Computed values

1. m-hafnia, Sc–Mg complex (Sc(Hf)–Mg(Hf)), charge 0, spin 1/2, about C1 symmetry, nucleus: O with 2 Hf at 2.01 to 2.09 Å and 1 Sc at 2.10 Å, 2.56 Å from the atom with the most spin: r2SCAN on HSE06 geometries quadrupole coupling eQVzz/h of ¹⁷O 0.89 MHz, net spin on the atom (in its Voronoi cell) 0.074 electrons
2. ordered Hf0.5Zr0.5O2 (Pc), vacancy–Mg complex (V(O)–Mg(Hf)), polar orthorhombic phase, Hf and Zr in alternate (001) planes, charge +1, spin 1/2, on the O site with 2 Hf and 1 Zr at a mean 2.11 Å, about C1 symmetry, nucleus: O with 2 Zr at 2.03 to 2.29 Å and 1 Hf at 2.11 Å, 2.55 Å from the atom with the most spin: r2SCAN on HSE06 geometries (remark: this charge is never the stable one) quadrupole coupling eQVzz/h of ¹⁷O 1.96 MHz, net spin on the atom (in its Voronoi cell) 0.119 electrons
3. alpha-Al2O3 (R-3c), Ca on Al's site next to N on O's site, charge +1, spin 1/2, about C1 symmetry, nucleus: O with 3 Al at 1.85 to 2.13 Å, 2.18 Å from the atom with the most spin: r2SCAN on HSE06 geometries (remark: this charge is never the stable one) quadrupole coupling eQVzz/h of ¹⁷O 3.44 MHz, net spin on the atom (in its Voronoi cell) 0.253 electrons
4. monoclinic ZrO2 (P21/c), Tc on Zr's site, charge +2, spin 1/2, about C1 symmetry, nucleus: O with 1 Tc at 2.15 Å, 3 Zr at 2.18 to 2.31 Å and 2 O at 2.38 to 2.44 Å, 2.15 Å from the atom with the most spin: r2SCAN on HSE06 geometries quadrupole coupling eQVzz/h of ¹⁷O -3.90 MHz, net spin on the atom (in its Voronoi cell) -0.003 electrons
5. wurtzite zinc(II) oxide (P63mc), vacancy–S complex (V(Zn)–S(O)), charge -1, spin 1/2, about Cs symmetry, nucleus: O with 3 Zn at 1.90 Å, 2.99 Å from the atom with the most spin: r2SCAN on HSE06 geometries (remark: this charge is never the stable one) quadrupole coupling eQVzz/h of ¹⁷O 2.61 MHz, net spin on the atom (in its Voronoi cell) 0.111 electrons
6. α-quartz silicon dioxide, Zr–Al complex (Zr(Si)–Al(Si)), charge 0, spin 1/2, about C1 symmetry, nucleus: O with 2 Si at 1.61 to 1.62 Å, 4.75 Å from the atom with the most spin: r2SCAN on HSE06 geometries (remark: HSE06, which gave the structure, may spread the hole too far) quadrupole coupling eQVzz/h of ¹⁷O -4.71 MHz, net spin on the atom (in its Voronoi cell) 0.033 electrons